First-principles data

gaseous BiCl3 by PBE0-D3(BJ) => Bi-Cl distance (centre to ligand) 2.422 Å, intrinsic atomic orbital charge on the central Bi 1.15 e, Bader charge on the central Bi 1.56 e
gaseous BiCl2(NCO) by PBE0-D3(BJ) => Bi-Cl distance (centre to ligand) 2.428 Å, Bi-N distance (centre to ligand) 2.116 Å, intrinsic atomic orbital charge on the central Bi 1.24 e, Bader charge on the central Bi 1.64 e